DFT results

At the r²SCAN level, AlMn2ScAs (I4mm) (fixed GdMn2AlAs cell) shows a net moment of 1.11 μB per atom.